ωB97M-V//r2SCAN+rVV10 run on amorphous SiO2 with 4.1 F per nm², etch step (*O)SiF3 + Cl(g) → *O• + SiClF3(g) (Cl• breaking the last Si-O back bond, from the Si side; once the site has reacted with 1 HF), at a site where one Si atom starts bonded to F at 1.56, F at 1.56, F at 1.57, O at 1.60 Å, 1.45 nm² cell (remark: not checked against measurements; one patch of a glass that a learned potential made; one site of one small amorphous model; the surface is metastable, as it has a lower form) finished: energy change on desorption of the gaseous product = 0.34 eV
r2SCAN+rVV10 run on OH/NH-terminated β-Si3N4(0001) (6.0 OH/nm², 6.0 NH/nm²), etch step (*N)SiF3 + HF(g) → *NH + SiF4(g) (HF breaking the last Si-N back bond, with a neighbouring group of the surface as the proton's relay; once the site has reacted with 2 HF), 1.50 nm² cell (remark: not checked against measurements; a better way to the gas may need less; the surface is metastable, as it has a lower form) finished: E_des of the gaseous product = 0.41 eV